Computed values

## monoclinic Ag2NbO2(PO4) (C2/m)
r²SCAN results
number of electrons in occupied 4d states per Ag atom: 9.9
normalized first moment of the occupied Ag 4d projected density of states about the VBM: -1.30 eV
number of electrons in occupied 4d states per Nb atom: 2.6
normalized first moment of the occupied Nb 4d projected density of states about the VBM: -4.35 eV
number of electrons in occupied 3p states per P atom: 1.0
normalized first moment of the occupied P 3p projected density of states about the VBM: -6.17 eV

## YMn2PN (Cmcm)
r²SCAN results
number of electrons in occupied 4d states per Y atom: 1.8
occupied Y 4d band center relative to the Fermi level: -3.32 eV
number of electrons in occupied 3d states per Mn atom: 5.7
occupied Mn 3d band center relative to the Fermi level: -2.76 eV
number of electrons in occupied 3p states per P atom: 4.0
occupied P 3p band center relative to the Fermi level: -4.57 eV

## cubic MgPdCuIn (F-43m)
r²SCAN results
number of electrons in occupied 4d states per Pd atom: 9.5
occupied Pd 4d band center relative to the Fermi level: -3.34 eV
number of electrons in occupied 3d states per Cu atom: 9.8
occupied Cu 3d band center relative to the Fermi level: -3.21 eV
number of electrons in occupied 5s states per In atom: 1.3
occupied In 5s band center relative to the Fermi level: -6.38 eV

## orthorhombic La3AgZn3 (Imm2)
r²SCAN results
number of electrons in occupied 3d states per Zn atom: 9.9
occupied Zn 3d band center relative to the Fermi level: -7.26 eV

## monoclinic CaPb2As2O6 (C2/m)
r²SCAN results
number of electrons in occupied 4p states per As atom: 1.8
normalized first moment of the occupied As 4p projected density of states about the VBM: -4.37 eV
number of electrons in occupied 2p states per O atom: 5.0
normalized first moment of the occupied O 2p projected density of states about the VBM: -3.43 eV

## orthorhombic Y2SnSe4 (Cmcm)
r2SCAN+rVV10 results
number of electrons in occupied 4d states per Y atom: 1.8
number of electrons in occupied 5s states per Sn atom: 1.9
normalized first moment of the occupied Sn 5s projected density of states about the VBM: -5.49 eV
number of electrons in occupied 5p states per Sn atom: 1.5
number of electrons in occupied 4p states per Se atom: 4.7
normalized first moment of the occupied Se 4p projected density of states about the VBM: -2.38 eV

## C20H23N3O6S2 (P1)
r2SCAN+rVV10 results
number of electrons in occupied 2p states per N atom: 2.4
normalized first moment of the occupied N 2p projected density of states about the VBM: -7.13 eV
number of electrons in occupied 3p states per S atom: 2.6
normalized first moment of the occupied S 3p projected density of states about the VBM: -5.04 eV

## monoclinic C3H10BF4N (P21/m)
r2SCAN+rVV10 results
number of electrons in occupied 2p states per C atom: 3.2
normalized first moment of the occupied C 2p projected density of states about the VBM: -2.24 eV
number of electrons in occupied 1s states per H atom: 0.7
normalized first moment of the occupied H 1s projected density of states about the VBM: -3.72 eV
number of electrons in occupied 2p states per B atom: 0.8
normalized first moment of the occupied B 2p projected density of states about the VBM: -4.00 eV

## La3Ga3Si (Imm2)
r²SCAN results
number of electrons in occupied 4p states per Ga atom: 2.2
occupied Ga 4p band center relative to the Fermi level: -2.03 eV
number of electrons in occupied 3p states per Si atom: 2.8
occupied Si 3p band center relative to the Fermi level: -2.75 eV

## tetragonal YRu2Ge2 (I4/mmm)
r²SCAN results
number of electrons in occupied 4p states per Ge atom: 2.8
occupied Ge 4p band center relative to the Fermi level: -3.56 eV

## trigonal SrAu2Ga2Sn (P-3m1)
r²SCAN results
number of electrons in occupied 5d states per Au atom: 9.6
occupied Au 5d band center relative to the Fermi level: -5.01 eV
number of electrons in occupied 4s states per Ga atom: 1.5
occupied Ga 4s band center relative to the Fermi level: -6.13 eV
number of electrons in occupied 4p states per Ga atom: 2.3
occupied Ga 4p band center relative to the Fermi level: -3.16 eV

## tetragonal K4ReO5 (I4)
r²SCAN results
number of electrons in occupied 3p states per K atom: 5.9
normalized first moment of the occupied K 3p projected density of states about the VBM: -15.08 eV
number of electrons in occupied 5d states per Re atom: 4.1
normalized first moment of the occupied Re 5d projected density of states about the VBM: -6.48 eV
number of electrons in occupied 2p states per O atom: 5.0
normalized first moment of the occupied O 2p projected density of states about the VBM: -4.65 eV

## monoclinic SrCa2MgF8 (P2/m)
r²SCAN results
number of electrons in occupied 2p states per F atom: 5.8
normalized first moment of the occupied F 2p projected density of states about the VBM: -1.35 eV

## orthorhombic AuP (Imma)
r²SCAN results
number of electrons in occupied 5d states per Au atom: 9.6
normalized first moment of the occupied Au 5d projected density of states about the VBM: -3.35 eV
number of electrons in occupied 3p states per P atom: 3.5
normalized first moment of the occupied P 3p projected density of states about the VBM: -4.16 eV

## hexagonal CaNi4C (P6/mmm)
r²SCAN results
number of electrons in occupied 3d states per Ni atom: 8.8
occupied Ni 3d band center relative to the Fermi level: -2.06 eV
number of electrons in occupied 2p states per C atom: 3.6
occupied C 2p band center relative to the Fermi level: -5.64 eV

## monoclinic Sc6SiSe5 (C2/m)
r²SCAN results
number of electrons in occupied 3d states per Sc atom: 1.9
occupied Sc 3d band center relative to the Fermi level: -3.11 eV
number of electrons in occupied 3p states per Si atom: 3.4
occupied Si 3p band center relative to the Fermi level: -2.48 eV
number of electrons in occupied 4p states per Se atom: 4.8
occupied Se 4p band center relative to the Fermi level: -4.95 eV

## tetragonal YRh4CuGa2 (P4/mmm)
r²SCAN results
number of electrons in occupied 4s states per Ga atom: 1.1
occupied Ga 4s band center relative to the Fermi level: -6.93 eV
number of electrons in occupied 4p states per Ga atom: 2.1
occupied Ga 4p band center relative to the Fermi level: -3.39 eV

## orthorhombic Sr5Ag2N (Fmmm)
r2SCAN+rVV10 results
number of electrons in occupied 4d states per Ag atom: 9.9
occupied Ag 4d band center relative to the Fermi level: -5.14 eV
number of electrons in occupied 2p states per N atom: 4.9
occupied N 2p band center relative to the Fermi level: -2.20 eV

## MgSe (P63/m)
r2SCAN+rVV10 results
number of electrons in occupied 4p states per Se atom: 5.4
normalized first moment of the occupied Se 4p projected density of states about the VBM: -1.20 eV

## tetragonal La4GeBi2 (I-42d)
r2SCAN+rVV10 results
number of electrons in occupied 4p states per Ge atom: 3.0
occupied Ge 4p band center relative to the Fermi level: -1.63 eV
number of electrons in occupied 6s states per Bi atom: 1.6
occupied Bi 6s band center relative to the Fermi level: -10.88 eV
number of electrons in occupied 6p states per Bi atom: 3.6
occupied Bi 6p band center relative to the Fermi level: -2.46 eV

## orthorhombic C8H6Br3NO (Pca21)
r2SCAN+rVV10 results
number of electrons in occupied 2p states per N atom: 3.7
normalized first moment of the occupied N 2p projected density of states about the VBM: -5.92 eV
number of electrons in occupied 4p states per Br atom: 5.0
normalized first moment of the occupied Br 4p projected density of states about the VBM: -2.28 eV

## orthorhombic PrZr2F11 (Ibam)
r²SCAN results
number of electrons in occupied 5d states per Pr atom: 0.9
normalized first moment of the occupied Pr 5d projected density of states about the VBM: -2.28 eV
number of electrons in occupied 4d states per Zr atom: 1.4
normalized first moment of the occupied Zr 4d projected density of states about the VBM: -2.82 eV
number of electrons in occupied 2p states per F atom: 5.5
normalized first moment of the occupied F 2p projected density of states about the VBM: -1.49 eV

## monoclinic Ca3(SeO3)2I2 (C2/c)
r²SCAN results
number of electrons in occupied 4p states per Se atom: 2.1
normalized first moment of the occupied Se 4p projected density of states about the VBM: -5.48 eV
number of electrons in occupied 5p states per I atom: 5.7
normalized first moment of the occupied I 5p projected density of states about the VBM: -1.12 eV
number of electrons in occupied 2p states per O atom: 5.0
normalized first moment of the occupied O 2p projected density of states about the VBM: -3.32 eV

## orthorhombic Ba2GaAlTe5 (Cmc21)
r2SCAN+rVV10 results
number of electrons in occupied 5s states per Te atom: 1.8
normalized first moment of the occupied Te 5s projected density of states about the VBM: -10.54 eV
number of electrons in occupied 5p states per Te atom: 4.8
normalized first moment of the occupied Te 5p projected density of states about the VBM: -1.93 eV

## orthorhombic Hf5Rh2In4 (Pbam)
r²SCAN results
number of electrons in occupied 5p states per In atom: 2.3
occupied In 5p band center relative to the Fermi level: -3.20 eV

## hexagonal Ba2Sr3Si7 (P-62m)
r²SCAN results
number of electrons in occupied 5p states per Ba atom: 6.0
occupied Ba 5p band center relative to the Fermi level: -13.82 eV
number of electrons in occupied 3p states per Si atom: 3.4
occupied Si 3p band center relative to the Fermi level: -2.81 eV

## tetragonal MgZr3Ti2 (P4/mmm)
r²SCAN results
number of electrons in occupied 4d states per Zr atom: 3.3
occupied Zr 4d band center relative to the Fermi level: -1.38 eV
number of electrons in occupied 3d states per Ti atom: 2.8
occupied Ti 3d band center relative to the Fermi level: -1.24 eV

## tetragonal ZrMn4P2 (P42/mnm)
r²SCAN results
number of electrons in occupied 4d states per Zr atom: 3.3
occupied Zr 4d band center relative to the Fermi level: -2.96 eV
number of electrons in occupied 3d states per Mn atom: 5.8
occupied Mn 3d band center relative to the Fermi level: -2.64 eV
number of electrons in occupied 3p states per P atom: 3.9
occupied P 3p band center relative to the Fermi level: -5.27 eV

## La2MgCu4Ga3 (P-4m2)
r²SCAN results
number of electrons in occupied 4s states per Ga atom: 1.3
occupied Ga 4s band center relative to the Fermi level: -6.32 eV
number of electrons in occupied 4p states per Ga atom: 2.7
occupied Ga 4p band center relative to the Fermi level: -2.20 eV

## rhombohedral La2MgRuO6 (R-3)
r²SCAN results
number of electrons in occupied 5d states per La atom: 1.2
normalized first moment of the occupied La 5d projected density of states about the VBM: -4.40 eV
number of electrons in occupied 4f states per La atom: 0.2
normalized first moment of the occupied La 4f projected density of states about the VBM: -3.46 eV
number of electrons in occupied 4d states per Ru atom: 5.8
normalized first moment of the occupied Ru 4d projected density of states about the VBM: -4.01 eV

## trigonal LiTlPtF6 (P-31c)
r²SCAN results
number of electrons in occupied 2p states per F atom: 5.6
normalized first moment of the occupied F 2p projected density of states about the VBM: -3.71 eV

## orthorhombic lithium hydrosulfide (Pmc21)
r²SCAN results
number of electrons in occupied 1s states per H atom: 0.5
normalized first moment of the occupied H 1s projected density of states about the VBM: -4.29 eV
number of electrons in occupied 3p states per S atom: 5.0
normalized first moment of the occupied S 3p projected density of states about the VBM: -1.77 eV